Computed values

Calculations on a neutral missing Sb atom (v_Sb) (site 1 of 2) in Ca₈Sb₅P (#82) (28-atom cell, from the pure elements) with GGA-PBEsol yield a formation energy of 0.6 eV.
With PBEsol+D3, we obtain for a neutral missing Sb atom (v_Sb) in BaSrAg₂Sb₂ (#164) (24-atom cell, from the pure elements) (remark: doubtful: it includes the strain energy of another functional's geometry) a formation energy of 3.5 eV.
Calculations on a neutral Sc-on-Ir antisite defect (Sc_Ir) in Sc₂IrCu (#123) (32-atom cell, from the pure elements) with MACE-MPA-0 (machine-learned potential) yield a formation energy of 2.8 eV.
Calculations on a neutral H self-interstitial (Hᵢ) in AgCN₄H₄ (#2) (40-atom cell, from the pure elements) with r2SCAN+D3(BJ)-ATM (remark: doubtful: the cell isn't fully relaxed) yield a formation energy of 1.1 eV.
Calculations on a neutral missing Ag atom (v_Ag) in SrPdAg₄ (#216) (24-atom cell, from the pure elements) with r2SCAN+rVV10 yield a formation energy of 0.8 eV.
With r²SCAN, we obtain for a neutral missing Ag atom (v_Ag) (4-fold site) in La₂Ag₃Zn₄In (#115) (30-atom cell, from the pure elements) a formation energy of 1.1 eV.
With r2SCAN+SOC, we obtain for a neutral W-on-Ta antisite (site 3 of 3) in Ti5Ta5W2 (C2/m) (36-atom cell, from the pure elements) (remark: doubtful: it includes the strain energy of another functional's geometry) a formation energy of -0.2 eV.
Calculations on a neutral S-on-Te antisite (site 1 of 2) in Cd4STe3 (P-4m2) (32-atom cell, from the pure elements) with r²SCAN yield a formation energy of -0.4 eV.
With GGA-PBEsol, we obtain for a neutral B-on-As antisite in GaBPAs (R3m) (under -1.2% of biaxial strain in the (0001) plane (on the ordered crystal's own axes), 28-atom cell, from the pure elements) a formation energy of 2.4 eV.
With GGA-PBEsol, we obtain for a neutral missing Ca atom (v_Ca) in CaPd₂Sn (#194) (32-atom cell, from the pure elements) a formation energy of 3.2 eV.
Calculations on a neutral missing P atom (v_P) (next to 6 Ir and 3 Mg) in MgIrP (#157) (27-atom cell, from the pure elements) with r²SCAN yield a formation energy of -0.1 eV.
With PET-OMat-S+D3(BJ) (machine-learned potential), we obtain for a neutral Cu-on-Bi antisite in BaCuBiTe3 (P-1) (36-atom cell, from the pure elements) a formation energy of 1.3 eV.